Simulation summary

Q: What does r2SCAN give for monoclinic Ca₆Sc₂N₂Bi₃Sb [C2]?
A: The ΔH_mix relative to Ca₃ScNSb₂ (Immm) and Ca₃ScNBi₂ (Immm) is 0.705 meV per atom.